At the HSE06-D3(BJ)//r²SCAN+rVV10 level, the etch step (*Ge)(*Si)(*SiH)Ge(OH) + H2O(g) + H2O(g) → (*Ge)(*Si)Ge(OH)2 + *SiH2 + H2O(g) (H2O breaking the Ge-Si dimer bond, with a second H2O as the proton's relay) on Si0.5Ge0.5(100)-(2×1), with one H on each dimer atom (at the Ge that starts bonded to O at 1.81, Si at 2.40, Si at 2.48 and Ge at 2.45 Å, whose 2.48 Å bond breaks, 1.22 nm² cell) (remark: not checked against measurements; one random arrangement of the alloy) shows an E_coads (both molecules before reaction, negative when bound) of -0.91 eV, an energy of reaction for infinitely separated reactants and products of -0.26 eV, a ΔE (separated reactants → adsorbed products) of -0.64 eV and a desorption energy of the gas-phase product of 0.38 eV.
According to r²SCAN+rVV10, the etch step (*O)2Si(CH3)2 + HF(g) + H2O(g) → (*O)2SiF(CH3) + CH4(g) + H2O(g) (HF replacing CH3, with H2O as the proton's relay) on amorphous SiO2 functionalized with Si-CH3 at 4.1 groups per nm² (Si site with initial bond lengths Si-O 1.64, 1.65 Å and Si-C 1.84, 1.85 Å, breaking the 1.85 Å bond, 1.45 nm² cell) (remark: not checked against measurements; one patch of a glass that a learned potential made; one site of one small amorphous model) has an E_coads (both molecules before reaction, negative when bound) of -1.13 eV.
According to rev-vdW-DF2//r²SCAN+rVV10, the etch step (*N)HfF3 + HF(g) + H2O(g) → *NH + HfF4(g) + H2O(g) (HF breaking the last Hf-N back bond, with H2O as the proton's relay; once the site has reacted with 2 HF; Hf in place of the reacting Si atom; the site also has a dative bond to *NH2) on β-Si3N4(0001) with 6.0 NH2 and 6.0 NH per nm² (1.50 nm² cell) (remark: not checked against measurements) has an E_coads (both molecules before reaction, negative when bound) of -1.45 eV, an energy of reaction for infinitely separated reactants and products of 0.33 eV, a ΔE (separated reactants → adsorbed products) of -1.92 eV and an energy change on desorption of both gaseous product molecules of 2.25 eV.
At the r²SCAN+rVV10 level, the etch step *Ga + *NH2 + HF(g) + NH3(g) → *Ga-F + NH3(g) + NH3(g) (HF turning NH2 into NH3, with NH3 as the proton's relay) on GaN(10-10) with coadsorbed NH2 (one on each surface Ga) and H (one on each surface N) (simulation cell of 0.99 nm²) (remark: not checked against measurements) shows an E_coads (both molecules before reaction, negative when bound) of -1.24 eV, an energy of reaction for infinitely separated reactants and products of -0.93 eV, a ΔE (separated reactants → adsorbed products) of -1.24 eV and an energy change on desorption of both gaseous product molecules of 0.31 eV.
According to ωB97M-V//r²SCAN+rVV10, the etch step *Ga + *AsH + HF(g) + H2O(g) → *Ga-F + *AsH-H + H2O(g) (HF splitting its H-F bond over Ga and AsH, with H2O as the proton's relay) on GaAs(110), with one OH on each top Ga and one H on each top As (1.35 nm² cell) (remark: not checked against measurements; the surface is metastable, as it has a lower form) has an E_coads of both molecules before reaction (negative if bound) of -1.23 eV and a reaction energy at infinite separation of both reactants and products of -0.14 eV.